Simulation summary

harmonic transition-state theory on optB88-vdW//rev-vdW-DF2 gives HCOOH* → CHOH* + O* on ethylbenzene-precovered Mo(110) (1.7 molecules/nm²) (1.75 nm² cell, PhEt: ethylbenzene) (remark: the same calculation in rev-vdW-DF2 missed its lab check on clean surfaces' barriers; the search may have missed a lower arrangement of the layer; any barrier to entering the layer is left out) a common logarithm of the reaction probability per surface collision from the gas phase at 300 °C, layer blocking not included of 0.0. harmonic transition-state theory on r2SCAN+rVV10//rev-vdW-DF2 gives the splitting of adsorbed O2 into 2 adsorbed oxygen atoms on the ruthenium (0001) surface carrying 5.9 C2H5 species per square nanometer (slab area 1.02 × 10⁻¹⁴ cm² per cell) (remark: the same calculation in rev-vdW-DF2 missed its lab check on clean surfaces' barriers; any barrier to entering the layer is left out; no saddle was found on the path) a common logarithm of the reaction probability per surface collision from the gas phase at 300 °C, layer blocking not included of 0.0.